First-principles data

Mo2Ru4AgAl in R-3m
functional: HSE06
formation energy from the elements: -0.11 eV/atom

InGa2Al3Sb6 in P3m1, at 1 GPa
functional: LDA
calculated minimum direct energy gap: 0.163 eV

BaAg2Se2 in I41/amd
functional: PET-OMat-S (machine-learned potential)
softest optical mode frequency at q = 0 (negative if unstable): 23.11 cm⁻¹

Ga3BP4 in P-4m2, +1.5% biaxial strain in the (001) plane
functional: HSE06
atomic volume: 18.3 Å3/atom

RbAgTiF6 in P312
functional: GGA-PBEsol
elastic stiffness constant C33: 19.25 GPa
elastic stiffness constant C44: 8.81 GPa
ν_H: 0.355
longitudinal wave speed c_L in a polycrystal: 3.009 km/s
transverse acoustic velocity v_T in polycrystalline form: 1.427 km/s
elastic-constant Debye temperature T_D: 179.9 K

NbCd3 in Pm-3m
functional: optPBE-vdW
formation energy from the elements: 0.15 eV/atom

V2Al3Zn3 in C222
functional: PBEsol+SOC
total magnetic moment per atom: 0.04 μB/atom

Ta2W4Ru in R-3m
functional: r²SCAN
formation energy from the elements: -0.11 eV/atom

TiP2O6F2 in P-3
functional: rVV10
softest optical mode frequency at q = 0 (negative if unstable): 77.08 cm⁻¹

GaAl4BAs6 in Cm
functional: PBEsol+D3(BJ)
hole eff. mass (directional harmonic avg.): 0.203 mₑ

InAlBP3 in P3m1
functional: LDA
bulk modulus B: 90 GPa

CaBi2SnO6 in R3, +1% uniaxial strain along [11-20], other dimensions held
functional: MACE-MPA-0 (machine-learned potential)
E_strain: 0.640 meV atom⁻¹
stress along the uniaxial loading direction (positive for tension): 1.328 GPa

Ga2IBr3 in Cm
functional: HSE06+D3(BJ)
formation energy from the elements: -0.96 eV/atom

ZnTe in P6422, -1.6% uniaxial strain along [1-100]
functional: HSE06
calculated minimum direct energy gap: 1.459 eV
experiment: unstrained ZnTe (zinc blende, F-43m): band gap = 2.25 eV

PdAu in P-3m1
functional: PET-OMAD-S (machine-learned potential)
formation energy from the elements: -0.01 eV/atom

TiAgZn in P-6m2
functional: PBEsol+DMFT
largest long-lived d-shell local moment in the paramagnetic state: 0.292 μB
maximum short-time (τ = 0) d-shell moment: 1.751 μB
effective mass enhancement: 1.250

TaWNb8 in P-1
functional: MACE-MPA-0 (machine-learned potential)
bulk modulus B: 188 GPa

W2S3Se in Imm2
functional: GGA-PBEsol
average DOS within approximately ±0.4 eV of the Fermi level: 0.462 states/eV per atom

Au3Ag2In in P-6m2
functional: HISS
calculated E_g: 0.00 eV

Sn3NO4F3 in R3, at 10 GPa
functional: r²SCAN
atomic volume: 13.3 Å3/atom

Mg5HgO6 in P4/mmm
functional: r²SCAN
average DOS within approximately ±0.4 eV of the Fermi level: 0.029 states/eV per atom

Ca2Cu2AsSb in Amm2
functional: r²SCAN
calculated E_g: 0.00 eV

ScNb2Mn3 in P4/mmm, at 2 GPa
functional: HSE06
calculated E_g: 0.00 eV

Mg3CdHg2S6 in C2/m
functional: PBEsol+D3(BJ)
remark: doubtful: it includes the strain energy of another functional's geometry
enthalpy of mixing ΔH_mix from the R-3m end members MgHgS2 and MgCdS2: -1.233 meV atom⁻¹